| Formula | Symmetry | System | Theory | Result |
|---|---|---|---|---|
| VIr2 | I41/amd | - | optB88-vdW | DOS near E_F (about ±0.4 eV) 0.860 states/eV per atom; degree of spin polarisation around E_F 9.10 %; highest spin moment of any atom 0.269 μ_B |
| rhombohedral YZr₂Cu₉ | R3̄m | neutral V_Cu (site 2 of 3), 36-atom supercell | r2SCAN meta-GGA | DOS near E_F (about ±0.4 eV) 0.701 states/eV per atom |
| Co3Ni4Al7 | P4mm | Fe substituting for Al (site 1 of 7), 7.14% Fe | DFT (PBEsol) | DOS near E_F (about ±0.4 eV) 0.596 states/eV per atom; degree of spin polarisation around E_F -14.92 %; net magnetic moment of the simulation cell (spin only) 2.854 μ_B; highest spin moment of any atom 2.687 μ_B |
| Hf2TiNbSi8 | C222 | - | DFT (PBEsol) | DOS near E_F (about ±0.4 eV) 0.264 states/eV per atom |
| tetragonal ScRuPtSn | I4̄m2 | neutral Pt_Sn, 32-atom supercell | TPSS | DOS near E_F (about ±0.4 eV) 0.397 states/eV per atom |
| cubic Laves phase TaCr₂ | - | Cd_Cr, sublattice concentration 1/16 | MS-PBEl | DOS near E_F (about ±0.4 eV) 0.834 states/eV per atom |
| hexagonal Zr₅Ge₃N | P6₃/mcm | neutral Zr_Ge, 36-atom supercell | DFT-LDA | DOS near E_F (about ±0.4 eV) 0.511 states/eV per atom |
| hexagonal TaNi | P6₃/mmc | - | DFT (PBEsol) | DOS near E_F (about ±0.4 eV) 1.088 states/eV per atom |
| TaTi3Si2Ge2 | Pmm2 | Nb substituting for Ta, 1 in 4 | rev-vdW-DF2 | DOS near E_F (about ±0.4 eV) 0.574 states/eV per atom |
| orthorhombic LaNi₄Si | Cmmm | - | HSE06 hybrid DFT | DOS near E_F (about ±0.4 eV) 0.419 states/eV per atom |
| orthorhombic Ti₂Rh₅Si | Pbam | neutral Rh_Si, 32-atom supercell | optB88-vdW | DOS near E_F (about ±0.4 eV) 0.560 states/eV per atom |
| orthorhombic AuNbS₃ | Cmcm | neutral V_Au, 30-atom supercell | HSE06 hybrid DFT | DOS near E_F (about ±0.4 eV) 0.158 states/eV per atom |
| hexagonal CoNi₇ | P6̄m2 | Fe_Ni (site 1 of 3), sublattice concentration 1/21 | v2-sregTM | DOS near E_F (about ±0.4 eV) 1.289 states/eV per atom; degree of spin polarisation around E_F -73.00 %; net magnetic moment of the simulation cell (spin only) 21.48 μ_B; highest spin moment of any atom 2.864 μ_B |
| tetragonal Y₂Cu₃Zn₄Al | P4̄m2 | neutral Alᵢ, 40-atom supercell | r²SCAN+SOC | DOS near E_F (about ±0.4 eV) 0.475 states/eV per atom |
| tetragonal CoNi₃Cu₂Al₆ | P4mm | - | HSE06 hybrid DFT | DOS near E_F (about ±0.4 eV) 0.225 states/eV per atom; degree of spin polarisation around E_F -6.59 %; highest spin moment of any atom 1.294 μ_B |
| tetragonal TaCuAl₆ | P4/mmm | neutral Al_Ta, 32-atom supercell | r2SCAN meta-GGA | DOS near E_F (about ±0.4 eV) 0.432 states/eV per atom |